{"formula": "TaVW₄Mo₂", "sg": "P4̄m2, tetragonal", "case": "point defect Nb_Ta, sublattice concentration 1/4", "xc": "GGA-PBEsol", "substitutional energy [eV]": 0.11}
{"formula": "Cd3HgZnS5", "sg": "P1", "case": "Cu substituting for Cd (site 1 of 3), 1 in 9", "xc": "HSE06 hybrid DFT", "remark": "doubtful: it includes the strain energy of another functional's geometry", "substitutional energy [eV]": 2.03}
{"formula": "Y₂NiGe₆", "sg": "Pm, monoclinic", "case": "point defect Hf_Y (10-fold site), sublattice concentration 1/8", "xc": "PET-OMat-S (machine-learned potential)", "substitutional energy [eV]": 0.95}
{"formula": "MnFePt2Ni4", "sg": "C2/m", "case": "Zn substituting for Fe, 1 in 4", "xc": "r2SCAN meta-GGA", "substitutional energy [eV]": -0.47}
{"formula": "Pd2AgSn4", "sg": "R-3m", "case": "As substituting for Sn (10-fold site), 1 in 16", "xc": "r²SCAN+SOC", "remark": "doubtful: it includes the strain energy of another functional's geometry", "substitutional energy [eV]": 0.33}
{"formula": "HfZr₂TaS₈", "sg": "C2/m, monoclinic", "case": "point defect Se_S (site 3 of 4), sublattice concentration 1/16", "xc": "r²SCAN+SOC", "remark": "doubtful: it includes the strain energy of another functional's geometry", "substitutional energy [eV]": 0.44}
{"formula": "Nb3B2", "sg": "P4/mbm", "case": "Ga substituting for B, 1 in 12", "xc": "HSE06 hybrid DFT", "substitutional energy [eV]": 1.95}
{"formula": "Al₈P₂As₃Sb₃", "sg": "Cm, monoclinic", "case": "point defect Se_Sb (site 1 of 3), sublattice concentration 1/12", "xc": "GGA-PBEsol", "remark": "doubtful", "substitutional energy [eV]": -0.65}
{"formula": "trirutile MgBi₂O₆", "case": "point defect Au_Bi, sublattice concentration 1/8", "xc": "optB88-vdW", "remark": "doubtful: it includes the strain energy of another functional's geometry", "substitutional energy [eV]": 3.69}
{"formula": "ScZrN", "sg": "P3m1, trigonal", "case": "point defect P_N, sublattice concentration 1/9", "xc": "OFR2", "remark": "doubtful: it includes the strain energy of another functional's geometry", "substitutional energy [eV]": 2.02}
{"formula": "brownmillerite-type C2A", "case": "point defect Cd_Al (4-fold site), sublattice concentration 1/8", "xc": "DFT-LDA", "remark": "doubtful: it includes the strain energy of another functional's geometry", "substitutional energy [eV]": 7.44}
{"formula": "Sc₂PAs", "sg": "R3̄m, rhombohedral", "case": "point defect Sb_P, sublattice concentration 1/13", "xc": "r²SCAN+rVV10+SOC", "substitutional energy [eV]": 1.59}